Calculated properties

Task: estimate the r2SCAN result for the (010) SrCa<sub>2</sub>Te<sub>3</sub> surface (space group No. 71) (6.4-Å-thick slab).
Answer: conduction band minimum below the vacuum level 2.54 eV

Q: What does HSE12+SOC give for the (100) Sr<sub>2</sub>In<sub>3</sub>Bi<sub>2</sub> surface (space group No. 12) (11.2-Å-thick slab)?
A: The average DOS within approximately ±0.2 eV of the Fermi level is 0.369 states/eV per atom.

Q: What does PBEsol give for the (110) rock-salt cerium antimonide surface (11.1-Å-thick slab)?
A: The average DOS within approximately ±0.2 eV of the Fermi level is 4.487 states/eV per atom, the spin polarization near the Fermi level is 88.56 % and the highest spin moment of any atom is 0.915 μ_B.

Task: estimate the PBEsol result for a neutral Au monovacancy (8-fold site) in MgAu<sub>6</sub> (space group No. 123) (calculated in a cell of 28 atoms).
Answer: average DOS within approximately ±0.4 eV of the Fermi level 0.273 states/eV per atom